Calculated properties

LaPd4Sn2 (1 0 1) surface [I4/mcm], 11.7 Å slab by PET-OMat-S (machine-learned potential) => γ_surf 1.00 J/m2
PbO [P212121], (010) surface, 8.2 Å film by HISS (remark: doubtful: it includes the strain energy of another functional's geometry) => γ_surf 0.24 J/m2
Na6CdGe2 [C2/m], (010) surface, 10.4 Å film by DFT-HSE06 (remark: doubtful: it includes the strain energy of another functional's geometry) => γ_surf 0.41 J/m2
YPdZn (10-10) surface [P-62m], 18.7 Å slab by WC (remark: doubtful: it includes the strain energy of another functional's geometry) => γ_surf 1.66 J/m2
calcium peroxide (1 0 0) surface [Pna21], 7.0 Å slab by DFT-r2SCAN => γ_surf 1.24 J/m2
Hf2PdSi2 (1 0 0) surface [C2/m], 17.9 Å slab by AM05 (remark: doubtful: it includes the strain energy of another functional's geometry) => γ_surf 2.34 J/m2
IrPtSn4 (1 0 1) surface [P4/mmm], 11.1 Å slab by DFT-PBEsol => γ_surf 0.75 J/m2
NbRu5 (1 0 0) surface [Cmmm], 7.6 Å slab by optB88-vdW (remark: doubtful: it includes the strain energy of another functional's geometry) => γ_surf 3.09 J/m2